Computed values

According to r²SCAN, CaPd₃ (space group I4/mmm, #139) has a volume per atom of 17.1 Å^3/atom.
According to r²SCAN, W₉NiC₈ (space group P6̄m2, #187) has a total magnetic moment per atom of 0.00 μ_B/atom.
According to GGA-PBE, Ru₂VSi (space group Fm3̄m, #225) has a total magnetic moment per atom of 0.00 μ_B/atom.
According to r2SCAN+rVV10, Lu₂Te₃ (space group R3̄, #148) has a volume per atom of 33.2 Å^3/atom.
At the r²SCAN level, ordered ThSe₀.₅S₀.₅ (space group R3̄m, #166) shows a crystallographic density Dx of 9.61 g cm⁻³, an E_compound − E_competing phases of -1 meV/atom, a cohesive energy (E_coh) of 6.22 eV per atom and a N(EF) of 0.70 per eV per atom.
At the r²SCAN level, NdRh₂Si₂ (space group I4/mmm, #139) (remark: 4f moments left out) shows a total magnetic moment per atom of 0.00 μ_B/atom.
According to VASP (PBEsol), WS2, doped with 10^20.62 cm⁻³ Ta, grown at 1100 °C with anion share 0.65 has a log10 of the hole concentration in cm⁻³ of 20.62 and a chemical potential excess over saturation of -0.289 eV.
At the VASP (PBE, rigid bands) level, a 1.5% compressively strained, Cl/H-terminated Si₂Ge₁ slab with an areal hole concentration of 8×10¹² cm⁻² shows a Stark contribution to the band-gap shift of -93 meV.